With r²SCAN, we obtain for Ge1 Nb1 Sb1 (No. 129) a bulk modulus of 132 GPa.
With r²SCAN, we obtain for BaAlSi (P-6m2) a ρ of 3.82 g/cm^3, a decomposition energy (negative if stable) of -31 meV/atom, a cohesive energy of 3.90 eV/atom and a density of states at the Fermi level of 0.47 per eV per atom.
With r2SCAN+U, we obtain for lithium manganese phosphate (LiMnPO<sub>4</sub>) (No. 7) a ΔE<sub>f</sub> of -2.50 eV/atom.
Calculations on Ni7In2Si8O26 (P-1) with r2SCAN+U yield a ρ of 4.83 g/cm^3 and a decomposition energy (negative if stable) of 59 meV/atom.